Calculated properties

rev-vdW-DF2 gives Al(N(CH3)2)2(Me-amd) adsorbed on Al/Cu-terminated θ-CuAl2(101) (Me-amd: N,N'-dimethylacetamidinate) a smallest bond length between Al of the adsorbate and Cu of the surface of 2.34 Å, a minimum Al(ads)-Al(surf) bond distance of 2.92 Å, a smallest bond length between N of the adsorbate and Al of the surface of 2.00 Å, a r_max(Al–N), adsorbate-internal bonds of 1.97 Å, a r_max(C–N), adsorbate-internal bonds of 1.49 Å and an intra-adsorbate C–C bond length of 1.51 Å.